DFT results

At the ωB97X-D3(BJ) level, gaseous SCl (name: sulfur monochloride) shows a S–Cl separation of 1.970 Å.